DFT results

## cubic PdSe2
HSE12 results
density of states within about 0.4 eV of the Fermi level: 0.395 states/eV per atom

## monoclinic HfTi3SSe7 (No. 8)
rVV10 results
density of states within about 0.4 eV of the Fermi level: 0.339 states/eV per atom

## FePdCu2 (I-4m2), spins parallel
DFT-LDA results
density of states within about 0.4 eV of the Fermi level: 0.809 states/eV per atom
spin polarisation near the Fermi level: -62.72 %
largest spin moment on one atom: 2.761 μB

## orthorhombic Al2CuIr2MnZr2 (No. 42)
GAM results
density of states within about 0.4 eV of the Fermi level: 0.631 states/eV per atom

## triclinic In4Au5AgSb4 (No. 2), at a pressure of 6 GPa
GGA-PBEsol results
density of states within about 0.4 eV of the Fermi level: 0.333 states/eV per atom

## orthorhombic Ga5Ru6P (No. 71)
r²SCAN results
density of states within about 0.4 eV of the Fermi level: 0.619 states/eV per atom

## monoclinic SnNb3O8 (No. 3)
r²SCAN results
density of states within about 0.4 eV of the Fermi level: 0.395 states/eV per atom

## tetragonal Ga6Ni2Co3Rh (No. 139), +1.5% (110) biaxial strain
r²SCAN results
density of states within about 0.4 eV of the Fermi level: 0.344 states/eV per atom
spin polarisation near the Fermi level: 9.15 %
largest spin moment on one atom: 1.184 μB
energy relative to the unstrained cell: 3.278 meV/atom
mean in-plane stress, positive in tension: 2.857 GPa

## monoclinic AlGa6N2Sb5 (No. 8)
r²SCAN results
density of states within about 0.4 eV of the Fermi level: 0.093 states/eV per atom

## trigonal Sn3TaSe8 (No. 164), constrained to the TaSn3S8 lattice
rev-vdW-DF2 results
density of states within about 0.4 eV of the Fermi level: 0.240 states/eV per atom

## orthorhombic Cd2AgMgTe4 (No. 40)
r²SCAN results
density of states within about 0.4 eV of the Fermi level: 0.463 states/eV per atom
shear modulus (Hill average): 9.14 GPa
Young's modulus (Hill average): 25.46 GPa
Poisson's ratio (Hill average): 0.393
longitudinal speed of sound in a polycrystal: 3.128 km/s
transverse speed of sound in a polycrystal: 1.312 km/s

## monoclinic NiPt7Ge4 (No. 12), constrained to the Co7NiGe4 lattice
GGA-PBEsol results
density of states within about 0.4 eV of the Fermi level: 0.450 states/eV per atom